Computed values

vdW-DF run on ordered Sn0.5Ge0.5Te [Cmcm, No. 63] finished: mixing energy relative to GeTe and SnTe in the I4/mmm structure = 13.84 meV per atom